DFT results

compound & system & method & remark & result \\
\hline
amorphous phase of TiSi2O6 & one CO2 molecule, lowest-energy interstitial site of one cell, centre 3.05 Å from the nearest pristine host atom, shortest nonbonded contact O···O 3.04 Å & r2SCAN on r2SCAN+rVV10 geometries & not checked against measurements; a learned potential made the glass; for the intact gas, which may also react with the glass & solution energy (relative to the free gas, negative if bound) -0.20 eV \\
gaseous AlC9H23N2O in the saturated vapor over solid Al2(C7H17N2O)2(Me)4 (C7H17N2O has SMILES CN(C)CC([O-])CN(C)C) & molecular crystal, space group P-1, 1 formula unit per primitive cell, hypothetical packing copied from the In analogue, an ordered model of a disordered crystal & rev-vdW-DF2 & this method missed its lab check on differences between like compounds; melting and decomposition are ignored; this method overstates metal-organics' vapor pressures, on average over tenfold; this functional's sublimation energies depend on the pseudopotentials & equilibrium mole fraction at the temperature corresponding to a vapor pressure of 1 mmHg 0.14 \\
unmodified ZrO2(-111) in the monoclinic phase & ordered monolayer of the phosphonic acid C11H23O3P (R-PO(OH)2 → RPO3H* + H*, R = undec-10-enyl, H* on a surface anion) & r2SCAN+rVV10 on rev-vdW-DF2 geometries & not checked against measurements; a small difference, which magnifies errors; at one density or more, a proton has passed between the heads, so the equation gives their average form; at one density or more, protons moved, so the layer isn't quite the equation's product & grafting energy per additional molecule between grafting densities of 2.25 and 4.51 nm⁻² (negative = favourable) -2.4 eV \\
cleavage of the Sc–N bond by HF in water for the ScCl2(H2O)-NHSc(OH)2(H2O) cluster model of ScN & 3 extra explicit H2O, [etchant] = 1 M, incoming ligand coordinates to the metal first & ωB97M-V/C-PCM//B3LYP-D4 & this method missed its lab check; the metal has fewer neighbors than in many solids, so may react far more easily than its film; the metal may hold too few waters; ωB97M-V's barriers on metals are below measured ones; forms with a further bridge, which can be much lower, were left out & activation free energy at 25 °C (largest rise from the reactants or any earlier minimum) 76.7 kJ/mol; log10 of the Eyring rate constant per bond (s⁻¹) at 25 °C and 1 M etchant -0.6 \\
NbI5 adsorbed on the Si-terminated (10-12) face of NbSi2 after preadsorption of 6.5 CH3 species per nm² & surface cell area 1.53 nm² & optB88-vdW//rev-vdW-DF2 & the same calculation in rev-vdW-DF2 missed its lab check on clean surfaces; the surface itself rearranges; includes a transfer of charge that depends on the cell, and is probably overstated; may include a further rebuilding of the surface & adsorption energy ΔE_ads (exothermic negative) -1.41 eV \\
amorphous gallium-zinc oxide (1:5 Ga:Zn) & Zn atom (with a share of the trapped electrons; neighbours O at 1.96, 1.99 and 2.08 Å; nearest metal Zn at 2.48 Å; 1.87 Å from the defect) at an O vacancy (charge 0; the missing O was bonded to 4 Zn; nearest metals Zn at 1.5 Å, Zn at 1.5 Å, Zn at 1.9 Å, Zn at 2.4 Å and Zn at 3.4 Å) & r2SCAN ΔSCF & not checked against measurements; a learned potential made the glass & ΔEB(Zn 2p) with respect to the pristine-film Zn average 0.37 eV \\
surface reaction HfHNF_ads → HfNF_ads + H_ads on HfN(100), Hf/N termination & - & rev-vdW-DF2 & this method puts whole depositions too far uphill & reaction energy E_rxn, non-interacting separate adsorbates 0.63 eV \\
amorphous phase of In-Ga-Zn-O with 1:1:2 cation stoichiometry & O atom (bonded to 1 Ga and 3 Zn; 3.10 Å from the defect) at interstitial H (charge -1; as a hydroxyl; nearest metals Zn at 2.5 Å, Zn at 2.5 Å, Zn at 2.7 Å, Ga at 2.8 Å and In at 3.1 Å) & r2SCAN & not checked against measurements; a learned potential made the glass; it may ionize in a larger cell; metals trap two of the electrons, and in HSE06 such forms are almost never as stable as charge +1; includes a lasting rearrangement of the glass; without the cell's charged background, about 0.2 eV higher per unit of positive charge; with the core hole its sign may differ & O 1s XPS binding energy shift (initial-state approximation) referenced to the mean of all O sites in the defect-free film -0.26 eV; initial-state O 1s core-level binding energy shift relative to the same atom in the defect-free structure -0.71 eV \\